Computed values

Formula  Case  Functional  Remark  Result
structurally distorted (100)-oriented cubic TaN with a bare surface  surface Ta atom (bonded to 5 N, and to F of the adsorbate; 0.6 Å below the adsorbate-free surface's top heavy atom; one of 3 alike) beside intact adsorbed WF6, coverage 0.65 per nm²  r2SCAN ΔSCF on r2SCAN+rVV10 geometries  its lab check passed, but had no case like this; the thin slab distorts; the surface is metastable, as it has a lower form; a lower magnetic state wasn't used; the slab is probably too thin, so it may be 0.4 eV off; its calibration, in a metal, may not carry over; a bond of the surface opens  Ta 4f7/2 core-level binding energy (CLBE, Fermi-level reference, aligned to one measured peak) 24.13 eV
Ta(110) (clean surface)  surface Ta atom (bonded to 10 Ta, and to Cl of the adsorbate; 0.1 Å above the adsorbate-free surface's top heavy atom; one of 9 alike) beside the adsorbed product of the step TaCl5 → TaCl4* + Cl*, coverage 0.81 per nm²  PBEsol ΔSCF on r2SCAN+rVV10 geometries  its lab check passed, but had no case like this; the product may have lower forms  Ta 4f7/2 core-level binding energy (CLBE, Fermi-level reference, aligned to one measured peak) 22.13 eV; ΔE_B(Ta 4f7/2) relative to the substrate line 0.56 eV